Computed values

VKCl3 [P6_3/mmc] by r2SCAN+U+rVV10 -> distance to the next valence band of its spin 0.00 eV
PdCr2V3 [P4/mmm] by r²SCAN -> colour CIELAB (L*) 79, colour CIELAB (a*) 0.00, colour CIELAB (b*) -3, colour CIELAB (C*) 3
Zn11Ca [I4_1/amd] by r²SCAN -> volume 15.5 Å³/atom
Ga2CuPd2Mg [P-3m1] by r²SCAN -> states at the Fermi level 0.28 per eV per atom